1. amorphous In-Ga-Zn oxide (In:Ga:Zn = 3:1:2), O atom (bonded to 3 In at 2.07 to 2.14 Å), defect-free, quenched sample 1: LAK on r²SCAN geometries (remark: such values missed their lab check; a learned potential made the glass) ¹⁷O NMR quadrupolar coupling parameter C_Q 4.61 MHz
2. amorphous In-Ga-Zn oxide (In:Ga:Zn = 4:1:1), O atom (bonded to 3 In and 1 Ga at 2.05 to 2.42 Å), defect-free, quenched sample 3: HSE06 on r²SCAN geometries (remark: such values missed their lab check; a learned potential made the glass) ¹⁷O NMR quadrupolar coupling parameter C_Q -2.85 MHz
3. a-InGaZnO4 cooled at a rate of 270 × 10¹² K/s, O atom (bonded to 2 In and 1 Ga; 3.66 Å from the defect) at an O vacancy (charge 0; the missing O was bonded to 2 In and 1 Ga; nearest metals In at 1.7 Å, In at 1.8 Å, Ga at 2.4 Å, Ga at 3.5 Å and In at 3.7 Å): HSE06 on r²SCAN geometries (remark: such values missed their lab check; a learned potential made the glass; includes a lasting rearrangement of the glass) ¹⁷O NMR quadrupolar coupling parameter C_Q 5.41 MHz
4. a-In2O3, O atom (neighbours In at 2.02 Å (which has 4 O), In at 2.06 Å (6 O), In at 2.10 Å (5 O); 2.45 Å from the defect) at an O vacancy holding one H (charge +1; as H on metal; the missing O was bonded to 4 In; nearest metals In at 2.0 Å, In at 2.5 Å, In at 2.6 Å, In at 3.0 Å and In at 3.7 Å): LAK on r²SCAN geometries (remark: such values missed their lab check; a learned potential made the glass) ¹⁷O NMR quadrupolar coupling parameter C_Q 4.53 MHz, EFG asymmetry parameter η 0.36
5. amorphous indium-zinc oxide (1:2 In:Zn), O atom (bonded to 3 Zn; to 1 In and 3 Zn without the defect; 3.00 Å from the defect) at an O vacancy holding one H (charge -1; as H on metal; the missing O was bonded to 1 In and 2 Zn; nearest metals Zn at 1.8 Å, Zn at 2.0 Å, In at 2.2 Å, In at 3.2 Å and Zn at 3.3 Å): HSE06 on r²SCAN geometries (remark: such values missed their lab check; a learned potential made the glass; it may ionize in a larger cell; metals trap two of the electrons, and in HSE06 such forms are almost never as stable as charge +1) ¹⁷O NMR quadrupolar coupling parameter C_Q 4.01 MHz
6. amorphous oxide with a metal composition of In:Ga:Zn = 5:1:3, O atom (bonded to 3 In and 1 Zn; 2.75 Å from the defect) at an O vacancy holding two H (charge +2; as one H on metal and a hydroxyl; the missing O was bonded to 2 In and 1 Zn; nearest metals In at 2.0 Å, In at 2.1 Å, Zn at 2.3 Å, In at 3.2 Å and Zn at 3.3 Å): HSE06 on r²SCAN geometries (remark: such values missed their lab check; a learned potential made the glass) ¹⁷O NMR quadrupolar coupling parameter C_Q -1.84 MHz
7. amorphous Ga-Zn oxide (Ga:Zn = 5:1), O atom (of a hydroxyl; neighbours Ga at 1.89 Å (which has 5 O), Ga at 1.90 Å (5 O); H at 1.004 Å; 1.0 Å from the defect) at interstitial H (charge +1; as a hydroxyl; nearest metals Zn at 2.4 Å, Ga at 2.6 Å, Ga at 2.6 Å, Zn at 2.8 Å and Zn at 2.8 Å): HSE06 on r²SCAN geometries (remark: such values missed their lab check; a learned potential made the glass; the sign means little, as η is near 1) ¹⁷O NMR quadrupolar coupling parameter C_Q 5.64 MHz, EFG asymmetry parameter η 0.96
8. amorphous Ga2O3, O atom (bonded to 3 Ga; 1.76 Å from the defect) at interstitial H (charge -1; as a hydroxyl; nearest metals Ga at 2.4 Å, Ga at 2.4 Å, Ga at 2.5 Å, Ga at 2.8 Å and Ga at 3.2 Å): LAK on r²SCAN geometries (remark: such values missed their lab check; a learned potential made the glass; metals trap two of the electrons, and in HSE06 such forms are almost never as stable as charge +1; includes a lasting rearrangement of the glass) ¹⁷O NMR quadrupolar coupling parameter C_Q -4.32 MHz
9. amorphous In-Ga oxide (In:Ga = 3:1), O atom (bonded to 3 In and 1 Ga; 3.33 Å from the defect) at an O vacancy (charge +2; the missing O was bonded to 3 In and 1 Ga; nearest metals Ga at 1.9 Å, In at 2.3 Å, In at 2.5 Å, In at 2.5 Å and In at 3.4 Å): HSE06 on r²SCAN geometries (remark: such values missed their lab check; a learned potential made the glass; includes a lasting rearrangement of the glass) ¹⁷O NMR quadrupolar coupling parameter C_Q 2.57 MHz
10. amorphous indium-gallium oxide (1:2 In:Ga), O atom (bonded to 1 In and 2 Ga; 3.37 Å from the defect) at an O vacancy (charge 0; the missing O was bonded to 2 In and 1 Ga; nearest metals Ga at 1.6 Å, In at 1.9 Å, In at 2.4 Å, Ga at 3.0 Å and Ga at 3.4 Å): DFT (r2SCAN) (remark: such values missed their lab check; a learned potential made the glass) ¹⁷O NMR quadrupolar coupling parameter C_Q 5.47 MHz, EFG asymmetry parameter η 0.78
11. amorphous indium-gallium oxide (2:1 In:Ga), O atom (bonded to 4 In at 2.07 to 2.46 Å), defect-free, melt-quenched sample 1: LAK on r²SCAN geometries (remark: such values missed their lab check; a learned potential made the glass; the sign means little, as η is near 1) ¹⁷O NMR quadrupolar coupling parameter C_Q -2.59 MHz
12. amorphous oxide with a metal composition of In:Ga:Zn = 2:1:1, O atom (bonded to 3 Ga at 1.87 to 1.93 Å), defect-free, melt-quenched sample 3: HSE06 on r²SCAN geometries (remark: such values missed their lab check; a learned potential made the glass) ¹⁷O NMR quadrupolar coupling parameter C_Q 4.41 MHz
13. amorphous oxide with a metal composition of In:Ga:Zn = 2:2:1, O atom (bonded to 2 In, 1 Ga and 1 Zn; 2.89 Å from the defect) at interstitial H (charge +1; as a hydroxyl; nearest metals Zn at 2.5 Å, Zn at 2.6 Å, Ga at 2.7 Å, In at 2.7 Å and In at 2.9 Å): HSE06 on r²SCAN geometries (remark: such values missed their lab check; a learned potential made the glass) ¹⁷O NMR quadrupolar coupling parameter C_Q -2.22 MHz
14. amorphous gallium-zinc oxide (1:5 Ga:Zn), O atom (bonded to 4 Zn at 1.91 to 2.02 Å) (the higher in coupling of 2 such), defect-free, melt-quenched sample 2: LAK on r²SCAN geometries (remark: such values missed their lab check; a learned potential made the glass) ¹⁷O NMR quadrupolar coupling parameter C_Q -1.48 MHz
15. amorphous oxide with a metal composition of In:Ga:Zn = 2:3:1, O atom (neighbours In at 2.04 Å (which has 5 O), In at 2.08 Å (6 O), In at 2.11 Å (6 O); 2.63 Å from the defect) at interstitial H (charge -1; as H on metal; nearest metals In at 1.8 Å, In at 2.1 Å, Ga at 2.9 Å, In at 3.0 Å and Ga at 3.4 Å): DFT (r2SCAN) (remark: such values missed their lab check; a learned potential made the glass; usually not the lowest form at this charge) ¹⁷O NMR quadrupolar coupling parameter C_Q 4.36 MHz, EFG asymmetry parameter η 0.49
16. amorphous oxide with a metal composition of In:Ga:Zn = 3:1:1, O atom (neighbours Ga at 1.80 Å (which has 4 O), Zn at 1.94 Å (4 O), In at 2.12 Å (5 O); 2.45 Å from the defect) at interstitial H (charge -1; as H on metal; nearest metals Ga at 1.6 Å, Ga at 2.1 Å, Ga at 3.1 Å, In at 3.2 Å and In at 3.2 Å): LAK on r²SCAN geometries (remark: such values missed their lab check; a learned potential made the glass; usually not the lowest form at this charge) ¹⁷O NMR quadrupolar coupling parameter C_Q 3.96 MHz, EFG asymmetry parameter η 0.59
17. amorphous In-Ga-Zn oxide (In:Ga:Zn = 5:1:6), O atom (bonded to 2 In and 2 Zn; 3.50 Å from the defect) at an O vacancy (charge +2; the missing O was bonded to 1 In and 3 Zn; nearest metals Zn at 1.8 Å, Zn at 2.4 Å, Zn at 2.5 Å, Zn at 2.9 Å and In at 3.2 Å): LAK on r²SCAN geometries (remark: such values missed their lab check; a learned potential made the glass) ¹⁷O NMR quadrupolar coupling parameter C_Q 3.09 MHz
18. amorphous oxide with a metal composition of In:Ga:Zn = 4:2:3, O atom (bonded to 2 In and 2 Zn; 3.68 Å from the defect) at interstitial H (charge -1; as H on metal; nearest metals Ga at 1.8 Å, In at 1.8 Å, Zn at 2.5 Å, In at 2.8 Å and Ga at 2.8 Å): LAK on r²SCAN geometries (remark: such values missed their lab check; a learned potential made the glass; usually not the lowest form at this charge) ¹⁷O NMR quadrupolar coupling parameter C_Q 2.10 MHz
19. amorphous indium-zinc oxide (2:1 In:Zn), O atom (bonded to 2 In and 1 Zn at 1.98 to 2.19 Å), defect-free, melt-quenched sample 2: r²SCAN with semicore states (remark: such values missed their lab check; a learned potential made the glass; the sign means little, as η is near 1) ¹⁷O NMR quadrupolar coupling parameter C_Q -2.68 MHz
20. amorphous oxide with a metal composition of In:Ga:Zn = 3:2:1, O atom (neighbours Ga at 1.81 Å (which has 4 O), In at 2.15 Å (6 O), In at 2.16 Å (4 O); 2.86 Å from the defect) at an O vacancy holding one H (charge -1; as H on metal; the missing O was bonded to 2 In, 1 Ga and 1 Zn; nearest metals Ga at 2.1 Å, In at 2.1 Å, Zn at 2.4 Å, In at 2.5 Å and In at 3.6 Å): LAK on r²SCAN geometries (remark: such values missed their lab check; a learned potential made the glass; metals trap two of the electrons, and in HSE06 such forms are almost never as stable as charge +1; includes a lasting rearrangement of the glass) ¹⁷O NMR quadrupolar coupling parameter C_Q 4.59 MHz, EFG asymmetry parameter η 0.34
21. amorphous In-Ga oxide (In:Ga = 1:5), O atom (bonded to 2 In and 2 Ga; 3.91 Å from the defect) at interstitial H (charge -1; as H on metal; nearest metals Ga at 1.5 Å, Ga at 2.5 Å, In at 2.5 Å, Ga at 3.0 Å and Ga at 3.2 Å): DFT (r2SCAN) (remark: such values missed their lab check; a learned potential made the glass; usually not the lowest form at this charge; includes a lasting rearrangement of the glass; the sign means little, as η is near 1) ¹⁷O NMR quadrupolar coupling parameter C_Q 3.43 MHz, EFG asymmetry parameter η 0.97
22. amorphous oxide with a metal composition of In:Ga:Zn = 1:1:2, O atom (bonded to 1 In, 1 Ga and 1 Zn; 3.82 Å from the defect) at interstitial H (charge +1; as a hydroxyl; nearest metals Zn at 2.3 Å, Zn at 2.6 Å, Zn at 2.6 Å, In at 2.7 Å and In at 2.8 Å): DFT (r2SCAN) (remark: such values missed their lab check; a learned potential made the glass) ¹⁷O NMR quadrupolar coupling parameter C_Q 5.77 MHz, EFG asymmetry parameter η 0.28